Computed values

YOs2Si2 in I4/mmm by r2SCAN => formation energy -0.79 eV per atom
NiGeS in Pca21 by r2SCAN => formation energy -0.41 eV per atom